## monoclinic CuAlCl2Br2 in No. 8, ε = +2% along [010], all other strain components zero
PBE+D3(BJ) results
E(ε) − E(0): 1.855 meV/atom
σ (uniaxial, tension positive): 1.347 GPa

## PbSnSeTe in R3m, -1.2% biaxial strain in the (0001) plane
PBE results
E(ε) − E(0): 1.832 meV/atom
mean biaxial stress (tension positive): -0.796 GPa

## α-MgSO4, uniaxial strain ε = +2.4% along [010]
PBEsol results
E(ε) − E(0): 1.954 meV/atom
σ (uniaxial, tension positive): 2.777 GPa

## Sc4AlN5 in R-3m, -3.6% biaxial strain in the (0001) plane
PET-MAD-S 1.6 (machine-learned potential) results
E(ε) − E(0): 47.89 meV/atom
mean biaxial stress (tension positive): -21.25 GPa

## tetragonal Mg2SSe in No. 115, uniaxial strain ε = -0.8% along [001]
SevenNet-l3i5 (machine-learned potential) results
E(ε) − E(0): 0.139 meV/atom
σ (uniaxial, tension positive): -0.221 GPa

## MoS2, 2D sheet, in-plane ε_xx = ε_yy = +2%
PBE results
E(ε) − E(0): 11.24 meV/atom
avg. in-plane σ_2D (tension > 0): 3.051 N/m

## tetragonal Al2PAs in No. 115, ε = +2% along [110], all other strain components zero
GFN1-xTB (tight binding) results
E(ε) − E(0): 2.563 meV/atom
σ (uniaxial, tension positive): 1.888 GPa

## TlGaS2, 2D sheet, in-plane ε_xx = ε_yy = +2%
LDA results
E(ε) − E(0): 5.873 meV/atom
avg. in-plane σ_2D (tension > 0): 1.624 N/m

## rhombohedral ScAlO3 in No. 155, -2% (0001) biaxial strain
PBE results
E(ε) − E(0): 11.71 meV/atom
mean biaxial stress (tension positive): -8.890 GPa

## monoclinic AgIn in No. 12, +1.5% (001) biaxial strain
PBEsol results
remark: doubtful
E(ε) − E(0): 2.644 meV/atom

## LiNbO3-type MnSnO3, +1% (0001) biaxial strain
SevenNet-l3i5 (machine-learned potential) results
E(ε) − E(0): 2.083 meV/atom
mean biaxial stress (tension positive): 2.706 GPa

## cubic Ba2YNbO6 in No. 225, +1.5% (001) biaxial strain
PET-MAD-S 1.6 (machine-learned potential) results
E(ε) − E(0): 6.323 meV/atom
mean biaxial stress (tension positive): 4.347 GPa

## trigonal Pt3SSe3Te2 in No. 156, +1.5% biaxial strain in (0001), no Poisson relaxation
PBE+D3(BJ) results
E(ε) − E(0): 6.594 meV/atom
mean biaxial stress (tension positive): 3.333 GPa

## rocksalt MgSe in No. 225, ε = +1.5% along [110], all other strain components zero
r²SCAN results
E(ε) − E(0): 1.801 meV/atom
σ (uniaxial, tension positive): 1.846 GPa

## triclinic Te5Se7 in No. 1, +2% biaxial strain in (001), no Poisson relaxation
PBEsol results
E(ε) − E(0): 5.384 meV/atom
mean biaxial stress (tension positive): 1.760 GPa

## tetragonal NaLaTi2O6 in No. 121, -1.2% (001) biaxial strain
SevenNet-0 (machine-learned potential) results
E(ε) − E(0): 2.958 meV/atom
mean biaxial stress (tension positive): -3.364 GPa